Au migration by the vacancy mechanism in CuAl2 in I4/mcm (on Al's site, paired with a vacancy of Al) was studied in optB86b-vdW on r²SCAN geometries (remark: not checked against measurements), where its vacancy–solute binding energy, positive for attraction equals 0.17 eV. Within r²SCAN+rVV10, N2 on fluorinated alpha-Al2O3(0001) with 15.3 bridge-bonded F per nm² (non-dissociative adsorption, θ = 0.73 nm⁻²) is found to have a shortest adsorbate-surface N(ads)···F(surf) contact (non-bonded) of 3.05 Å and a largest N-N bond length change upon adsorption of 0.000 Å. Within DFT-r2SCAN, Zr-doped wurtzite Al0.75Sc0.25N with Zr on 6.25% of cation sites and charge-compensating vacancies on 2.08% of cation sites ((0001) monodomain film, in-plane biaxial strain 0%, a single quasi-random Al32Sc12Zr3N48 configuration) (remark: not checked against measurements) is found to have a piezoelectric tensor component e33 of 2.65 C/m2, a piezoelectric tensor component e31 of -0.64 C/m2, a piezoelectric tensor component e15 of -0.20 C/m2 and an e31,eff of a substrate-clamped thin film of -2.13 C/m2. An O atom (bonded to 1 In, 2 Ga and 1 Zn; 2.98 Å from the defect) at an O vacancy holding one H (charge -1; as H on metal; the missing O was bonded to 2 In and 1 Ga; nearest metals In at 1.8 Å, Ga at 2.1 Å, In at 2.4 Å, In at 3.5 Å and Ga at 3.5 Å) in a-InGaZnO4 model prepared by cooling at 270 K/ps was studied in DFT-r2SCAN (remark: such values missed their lab check; a learned potential made the glass; it may ionize in a larger cell; metals trap two of the electrons, and in HSE06 such forms are almost never as stable as charge +1), where its ¹⁷O QCC (C_Q) equals 2.88 MHz and its η (EFG) equals 0.15.